Computed values

Calculations on α-cadmium sulfate(100) surface [Pmn2₁] (9.8 Å film) with LDA yield an electron affinity of 5.2 eV. Calculations on rhombohedral HgCdSTe(112̄0) surface [R3m] (8.7 Å film) with LDA yield a VBM depth below vacuum of 5.6 eV. With PBE0@PBE, we obtain for monoclinic ZnMgO₂(010) surface [Cm] (6.5 Å film) an electron affinity of 2.9 eV. With r2SCAN+rVV10, we obtain for a sheet of ZrSnS2Se2 [P2/m] (3 layers) a work function Φ of 6.4 eV. Calculations on Al incorporated on the Pt sublattice in trigonal PtSeTe [P3m1] (1 in 9) with r2SCAN+D3(BJ) yield an a of 3.877 angstrom, a unit-cell edge length c of 5.269 angstrom, a ⟨d_NN⟩ (dopant site, 6-fold coordination) of 2.620 angstrom and a relative variation of the volume per atom of 1.681 %. With PBEsol, we obtain for the (100) surface of D022 VPt3 [I4/mmm] (7.7 Å film) a magnetic moment of 0.2 Bohr magnetons per atom. Calculations on trigonal Al₃As₂Sb(112̄0) surface [P3m1] (4.1 Å film) with HSE06@PBE yield an electron affinity of 3.4 eV. With PBE+D3(BJ), we obtain for a (110) surface slab of lithium zinc phosphide (LiZnP) (about 14 Å thick, with In for the outermost Li) a theoretical smallest direct gap of 0.962 eV. Calculations on orthorhombic NiFeB(110) surface [Fmmm] (5.3 Å film) with r2SCAN yield a work function Φ of 4.4 eV. With HSE06@PBE, we obtain for a neutral Sn-site vacancy in monoclinic SnSi₂O₆ [C2] (36-atom cell) (remark: doubtful) a theoretical widest gap in the density of states around E_F of 2.670 eV. Calculations on monoclinic NiPd₃ [C2/c] with MACE-MPA-0 (machine-learned potential) yield a volume per atom of 14 Å³ per atom. Calculations on orthorhombic Ni₂GeSi(100) surface [Pmn2₁] (8.4 Å film) with LDA yield an electronic density of states near the Fermi level (within about 0.2 eV) of 0.473 states/eV per atom.